{"formula": "Al7N8Sc", "sg": "Cm", "case": "K substituting for Sc (KSc), alloy with an ordered atomic arrangement", "xc": "HSE06", "zero-phonon energy for electron capture at a centre of charge -1 [eV]": 2.91, "E_rel (e⁻ capture at q = -1) [eV]": 0.89, "average phonon energy for electron capture in charge state -1 [meV]": 72, "S (Huang–Rhys, lower bound) for e⁻ capture at q = -1": 12.4, "classical electron capture barrier ΔEb (initial charge -1) [eV]": 1.15, "peak photon energy emitted if electron capture by the -1 charge state is radiative [eV]": 2.03}
{"formula": "Ga-Zn-O in the amorphous phase (Ga:Zn at. ratio 1:2)", "case": "Ga atom (bonded to 4 O; 3.00 Å from the defect) at an O vacancy with one H 3.8 Å away (charge -1; as H on metal; the missing O was bonded to 2 Ga and 1 Zn; the metals nearest to the vacant site are Zn at 1.7 Å, Ga at 1.8 Å, Zn at 2.1 Å, Zn at 2.4 Å and Zn at 2.8 Å)", "xc": "HSE06 on r2SCAN geometries", "remark": "such values missed their lab check; a learned potential made the glass; metals trap two of the electrons, and in HSE06 such forms are almost never as stable as charge +1", "⁷¹Ga QCC (C_Q) [MHz]": 29.0}